When monoclinic GaPO4 (space group P2_1/c) (carriers: electrons) is calculated with HSE06, the me* (HSE06, lightest direction) is 0.55 mₑ, the me* (HSE06, heaviest direction) is 0.59 mₑ, the assured HSE06 electron DOS effective mass is 0.56 mₑ, the HSE06 Fermi surface complexity factor for electrons is 1, the assured n-type complexity factor calculated with the HSE06 hybrid functional is 1 and the minimum same-k energy spacing from the lowest conduction band to the next near the conduction band minimum in HSE06 is 1.5 eV.
When orthorhombic Sb(BF4)F4 (space group Cmcm) is calculated with rev-vdW-DF2, the volumetric mass density is 3.33 g/cm^3 and the energy relative to the most stable decomposition products is 33 meV per atom.
We ran r2SCAN on tetragonal TiVCN (space group P4/nmm) and found that its G is 206 GPa and its tensile modulus is 498 GPa.
When monoclinic Cs5Nb12O32 (space group C2/m) is calculated with r2SCAN, the magnetic moment per atom is 0.00 Bohr magnetons per atom.
When D023 Pd3Tl is calculated with r2SCAN, the enthalpy of formation is -0.25 eV per atom.
We ran r²SCAN, with a core hole on orthorhombic In3Al3SiS8 (space group P222) (element: In) and found that its average In 3d5/2 binding energy (core-hole method) is 444.25 eV and its site-to-site spread in In 3d5/2 binding energy (max − min) is 0.56 eV.
When an orthorhombic SrRhO3(100) slab (space group Pnma) is calculated with RPBE, the adsorption energy of atomic oxygen at the GGA-RPBE level is 1.95 eV, the ΔE_ads(OOH) at the RPBE level is 3.37 eV and the O adsorption energy minus OOH adsorption energy (RPBE) is -1.42 eV.
When a Zn_Al center in orthorhombic Al2Te2Se (space group Cmc2_1) is calculated with r²SCAN+rVV10, against HSE06's band edges, the Zn acceptor level above the valence band maximum is 0.46 eV and the deepest defect energy level (above the VBM or below the CBM, whichever is closer) is 0.46 eV.
We ran HSE06 on InRhO3 perovskite and found that its theoretical min. direct gap is 2.18 eV and its theoretical band gap with SOC is 2.17 eV.
When monoclinic Ca10As2S7 (space group P2_1/c) is calculated with r²SCANh, the theoretical min. direct gap is 1.94 eV, the theoretical band gap with SOC is 1.93 eV, the volumetric mass density is 2.75 g/cm^3 and the energy relative to the most stable decomposition products is 24 meV per atom.
We ran r²SCAN+rVV10 on orthorhombic Cs3Mg3CH3Br8 (space group Ama2) and found that its volumetric mass density is 3.97 g/cm^3, its energy relative to the most stable decomposition products is 19 meV per atom and its cohesive energy is 3.39 eV per atom.
We ran r2SCAN on orthorhombic GaF3 (space group Cmcm) and found that its G is 48 GPa and its tensile modulus is 108 GPa.
We ran HSE06, as a correction to r²SCAN+rVV10 on a trigonal YIrW3Se12(0001) slab (space group P312) and found that its ionization energy of the lowest-energy surface (HSE06) is 5.91 eV and its depth of the HSE06 conduction band minimum below the vacuum level is 4.53 eV.
When a cubic Ca6Sn2O(110) slab (space group Fm-3m) is calculated with r2SCAN, the ionization potential is 2.06 eV.
We ran r2SCAN on trigonal Ba3MgSi2O8 (space group P-3m1) and found that its enthalpy of formation is -3.22 eV per atom.
We ran r2SCAN on orthorhombic Y2Ge5 (space group Immm) and found that its enthalpy of formation is -0.55 eV per atom.